Computed values

Mg3ZrPd4 (space group P4/mmm), Pd_Mg⁰ (8-fold site), 32-atom cell, from the pure elements | LDA (remark: doubtful: it includes the strain energy of another functional's geometry) | formation energy: 1.08 eV